Calculated properties

Calculations on trigonal NiTl2F6 [P-3m1] with DFT (r2SCAN) yield a calculated smallest valence-to-conduction band gap at the same k-point of 1.222 eV.
With TASK, we obtain for monoclinic LiLa2TaO6 [P2_1/c] (P = 6 GPa) a calculated smallest valence-to-conduction band gap at the same k-point of 5.189 eV.
Calculations on BaTaSbO6 [P312] with hybrid DFT (HSE06) yield a calculated smallest valence-to-conduction band gap at the same k-point of 4.430 eV and a median energy of optical transitions of 10.64 eV.
Calculations on monoclinic Zn5SnS5Se [Pm] with MS0 yield a calculated smallest valence-to-conduction band gap at the same k-point of 1.971 eV.
With ωB97X, we obtain for triclinic C6H6Al2F2O4 [P-1] a calculated smallest valence-to-conduction band gap at the same k-point of 9.713 eV.
Calculations on monoclinic RuAsSe [P2_1] (+1% equibiaxial strain in (001)) with GLLB-SC yield a calculated smallest valence-to-conduction band gap at the same k-point of 1.558 eV.
Calculations on tetragonal mercurous fluoride [I4/mmm] (P = 1 GPa) with evGW0@PBEsol yield a calculated smallest valence-to-conduction band gap at the same k-point of 4.099 eV.
With evGW@r²SCAN, we obtain for CIN [Pmmn] a calculated smallest valence-to-conduction band gap at the same k-point of 8.352 eV.
With hybrid DFT (HSE06), we obtain for tetragonal lithium orthoantimonate [I4/mmm] a calculated smallest valence-to-conduction band gap at the same k-point of 3.935 eV.
Calculations on orthorhombic Pb2SnS3 [Pmmn] (+0.5% equibiaxial strain in (001)) with hybrid DFT (HSE06) yield a calculated smallest valence-to-conduction band gap at the same k-point of 1.218 eV, an E_strain of 0.463 meV per atom and a ⟨σ_∥⟩ (tension positive) of 0.625 GPa.
Calculations on alpha-yttrium disilicate [P-1] (+1% [001] uniaxial strain, lateral dimensions fixed) with B3PW91 yield a calculated smallest valence-to-conduction band gap at the same k-point of 6.949 eV.
With hybrid DFT (HSE06), we obtain for rhombohedral CaZnCdSO6 [R3] (remark: doubtful: the cells may differ in a second way, such as a distortion that only some of them made, so their differences needn't come from the stated change) a calculated smallest valence-to-conduction band gap at the same k-point of 3.931 eV.